First-principles data

GeSn2S3Se3, sheet / HSEsol (remark: doubtful) / electron affinity 5.41 eV
PtHfS2Se2, two-dimensional crystal / PBE / electron affinity 4.95 eV
GaSbSeTe2, two-dimensional crystal / rSCAN (remark: doubtful) / electron affinity 4.66 eV
Ga6Te3SeS2, two-dimensional crystal / PBEsol (remark: doubtful) / electron affinity 3.86 eV
Sn2HfS5Se, two-dimensional crystal, under an in-plane biaxial strain of -1.5% / optB88-vdW (remark: doubtful) / electron affinity 5.94 eV
ScBi3Se3Te3, two-dimensional crystal / PBE (remark: doubtful) / electron affinity 5.02 eV
SnZrS4, two-dimensional crystal / LDA / electron affinity 6.63 eV
ordered W0.5Mo0.5SSe, two-dimensional crystal / PBE / electron affinity 4.00 eV
GeSb2Se2Te2, sheet / r2SCAN+rVV10 (remark: doubtful) / electron affinity 5.33 eV
WMoS4, sheet, +1% uniaxial strain in its plane, at right angles to a shortest lattice vector / PBE / electron affinity 4.07 eV
ZrPI, two-dimensional crystal, under an in-plane biaxial strain of +1% / PBEsol (remark: doubtful) / electron affinity 4.80 eV
molybdenum trisulphide, two-dimensional crystal, under an in-plane biaxial strain of +1% / HSE06 / electron affinity 5.57 eV
gallium(II) selenide, two-dimensional crystal, under an in-plane biaxial strain of +2% / revPBE / electron affinity 3.84 eV
Ti3SeS5, two-dimensional crystal, cell parameters taken from Hf3SeS5 / PBE (remark: doubtful) / electron affinity 5.59 eV
Pt2SnS2Te3Se, two-dimensional crystal, uniaxially strained by +2.4% along a shortest lattice vector / PBE0@PBE (remark: doubtful) / electron affinity 3.71 eV
bismuth iodide, two-dimensional crystal / LDA / electron affinity 4.09 eV
ordered PbS0.5Se0.5, two-dimensional crystal / vdW-DF-cx (remark: doubtful) / electron affinity 3.03 eV
Sb2SSeI2, two-dimensional crystal, under an in-plane biaxial strain of +3% / PBEsol+D3(BJ) / electron affinity 4.31 eV
molybdic oxide, two-dimensional crystal / LDA / electron affinity 6.92 eV
cobalt dichloride, two-dimensional crystal, in-plane uniaxial ε = +2%, ⊥ shortest lattice translation, other dimensions kept constant / HSEsol / electron affinity 4.20 eV
BiSbSe3, sheet / HSE06 (remark: doubtful) / electron affinity 4.88 eV
ordered W0.5Mo0.5O3, two-dimensional crystal / PBE (remark: doubtful) / electron affinity 8.00 eV
indium monotelluride, two-dimensional crystal, under an in-plane biaxial strain of +2% / HSE06 / electron affinity 4.13 eV
BiTeI, sheet, +2% biaxial strain in its plane / PBEsol (remark: doubtful) / electron affinity 4.61 eV
PbBr2, sheet / r2SCAN / electron affinity 4.09 eV
tin(II) sulfide, two-dimensional crystal, cell parameters taken from SnSe / LDA / electron affinity 3.76 eV
GeSb2Se4, two-dimensional crystal / r2SCAN (remark: doubtful) / electron affinity 4.68 eV
tin monotelluride, two-dimensional crystal / LDA / electron affinity 3.65 eV
molybdenum(IV) sulfide, two-dimensional crystal, in-plane uniaxial ε = +0.8%, ⊥ shortest lattice translation / PBE / electron affinity 4.35 eV
GaIn5Te6, two-dimensional crystal / optB86b-vdW / electron affinity 4.18 eV
Mo2S3Se, sheet, +0.5% biaxial strain in its plane / PBE (remark: doubtful) / electron affinity 4.47 eV
Pb3Ge5S3Se5, two-dimensional crystal, cell parameters taken from Sn3Ge5S3Se5 / HSEsol (remark: doubtful) / electron affinity 4.29 eV